Simulation summary

Q: What does GGA-PBE give for Mo₃KTe₃ (0001) in P6₃/m (4.6 Å thick)?
A: The electron affinity is 4.23 eV.

Task: estimate the LDA result for a 2D sheet of Ge₂Sc₂Se₅ in P3̄m1 (1L nanosheet).
Answer: electron affinity 5.17 eV

Task: estimate the GGA-PBE result for a thin film exposing the (110) face of indium nitride (approximately 11 Å thick, with Sc on the outermost In sites).
Answer: electron affinity 2.84 eV

Q: What does optB88-vdW give for GeSi₂ (100) in C2/m (5.8 Å film with H-terminated surfaces)?
A: The electron affinity is 3.45 eV.